Simulation summary

Q: What does DFT-PBEsol give for Pb2Cl5F (#107)?
A: The me* is 0.36 mₑ.

Task: estimate the HSEsol result for Zn2HgCd3Se6 (#8).
Answer: me* 0.09 mₑ